## BaTiO₃ [C222₁, orthorhombic], Pb_Ti center (site 1 of 2), 1 in 6
r²SCAN results
cell length a: 5.816 Å
b: 10.03 Å
unit cell dimension c: 14.20 Å
average bond length at the dopant site (6 nearest neighbors): 2.142 Å
per-atom volume change ΔV/V_0: 3.675 %

## Pb₄GeTe₅ (112̄0) surface [R3̄m, rhombohedral], 4.5 Å film
PBEsol results
CBM depth below vacuum: 3.74 eV

## Hf₃Ti₄N₇ [R3̄m, rhombohedral], Pb_Hf center (site 2 of 2), 11.1% Pb
PBEsol results
DOS near E_F (about ±0.4 eV): 0.364 states/eV per atom

## YPo (001) surface [Fm3̄m, cubic], 9.4 Å film
r²SCAN results
remark: doubtful
E_vac − E_F: 2.80 eV

## In₂GaAl₃Sb₆ [P1, triclinic], V_Sb (q = 0) center (site 3 of 3), 36-atom cell
r²SCAN results
theoretical energy separation between the highest filled and lowest empty states: 0.000 eV

## MnFePd2Ni4 [P4/mmm], under +0.5% of biaxial strain in the (001) plane
r²SCAN results
DOS near E_F (about ±0.4 eV): 0.533 states/eV per atom
maximum spin magnetic moment on a single atom: 3.825 μ_B

## PdPt₃Ge₂ [Pmc2₁, orthorhombic]
r²SCAN results
compression modulus: 182 GPa

## Mg₂InVO₆ [R3, rhombohedral], v_V (q = 0) center, 40-atom cell
r²SCAN results
net μ_spin per cell: 5.001 μ_B
maximum spin magnetic moment on a single atom: 0.687 μ_B